When Ir7NiSnGe3 (Cm) is calculated with N12 (remark: doubtful: it includes the strain energy of another functional's geometry), the enthalpy of mixing ΔH_mix from the C2/m end members Ir7NiGe4 and Ir7NiSn4 is 17.68 meV per atom.